According to DFT-PBEsol, Ca-Ta codoped zincblende AlN with 33.3% and 16.7% of the cations replaced, respectively (stress-free, one quasi-random Al24Ca16Ta8N48 cell) (remark: not checked against measurements) has a unit-cell edge length a of 4.722 Å. According to transition-state theory on HSE06-D3(BJ)//r²SCAN+rVV10, the reaction Si-H* + Ru(PhEt)(Et-chd) → Si-Ru(Et-chd)(PhEt·H)* (Ru(PhEt)(Et-chd) = (1-ethyl-1,4-cyclohexadiene)(ethylbenzene)ruthenium) on H/Si(100)-(2×1) at one H per dimer atom (1.18 nm² cell, gas at 10 Pa) (remark: r2SCAN+rVV10 missed its lab check on sticking probabilities; a higher saddle may lie on the way; a lower path may exist; crowded by its periodic images; the path runs on past a lower product; the product can fall back, so it assumes a further step that takes 1 s; with estimated vibrations) has a log10 of the net rate per site in s⁻¹ at 150 °C, ignoring competing reactions of -16.6, a log10 of the net rate per site in s⁻¹ at 250 °C, ignoring competing reactions of -16.7, a log10 of the net rate per site in s⁻¹ at 350 °C, ignoring competing reactions of -16.7 and a log10 of the net rate per site in s⁻¹ at 450 °C, ignoring competing reactions of -16.8. According to r²SCAN+rVV10, the etch step *MoI2 + *I → MoI3(g) (the Mo is an adatom, and takes I from the terrace) on Mo(110) whose terrace holds 3.6 I atoms per nm² (1.12 nm² cell) (remark: another form of the site takes a further ligand with no barrier) has a zero-point correction to the activation barrier of 0.00 eV. According to ωB97X-D3(BJ), the gas-phase silylation TS for CoCl<sub>2</sub> + SiH<sub>4</sub> → Co(SiH<sub>3</sub>)Cl + HCl (quartet path) has a length of the breaking Co–Cl bond of 2.40 Å, a Mayer bond order of the scissile cobalt–chlorine bond of 0.50, a length of the breaking H–Si bond of 2.13 Å, a Mayer bond order of the scissile hydrogen–silicon bond of 0.18, an incipient Co–Si bond distance of 2.46 Å and a Mayer bond order (MBO) of the Co–Si bond being formed of 0.77. According to transition-state theory on r²SCAN+rVV10, bis(ethylcyclopentadienyl)ruthenium adsorbed on a full inhibitor layer of 2,2,6,6-tetramethyl-3,5-heptanedione (enol) (bound by Hthd → C11H19O2* + ½ H2; 1.3 per nm²) on Cu(111) (clean surface) (1.48 nm² cell) (remark: not checked against measurements; the inhibitors move aside, over an unknown barrier; with estimated vibrations) has an E<sub>a</sub>(molecular desorption, 250 °C) in the Arrhenius rate law of 0.65 eV, a log10 A (s⁻¹), molecular desorption, 250 °C of 18.2, a lg(k<sub>des</sub>/s⁻¹), molecular desorption, T = 150 °C of 10.5, a lg(k<sub>des</sub>/s⁻¹), molecular desorption, T = 250 °C of 12.0 and a lg(k<sub>des</sub>/s⁻¹), molecular desorption, T = 350 °C of 13.0. According to HISS, interstitial H near the interface of amorphous Al2O3 on amorphous InGaZnO4 (0.5 Å into the amorphous InGaZnO4 from interface 1, bonded to 1 O at charge +1, bonded to 1 Ga + 1 Zn at charge -1) (remark: one site in one model; shallow levels aren't counted) has a stable charge state across the a-InGaZnO<sub>4</sub> band gap of 1 e. At the PBE0-D3(BJ) level, gaseous LuBr3 shows a total dipole moment of 0.00 D, an ε<sub>HOMO</sub> of -8.47 eV, a calculated E<sub>LUMO</sub> − E<sub>HOMO</sub> of 5.58 eV, a zero-point vibrational correction of 5.0 kJ/mol, a standard molar entropy at 298 K of 374 J/(mol K) and a strongest IR band position (harmonic) of 252 1/cm. At the DFT-PBEsol level, oxygen-deficient ferroelectric o-phase HfO<sub>2</sub> (Pca2_1), uncompensated, O-site vacancy fraction 3.12% ((111) film at -2% biaxial strain, Hf32O62 cell, single domain, axis 1 the long one and 3 along the polarization as counted from fluorite) (remark: not checked against measurements) shows a d33,f (clamped film, out-of-plane) of -2.42 pm/V.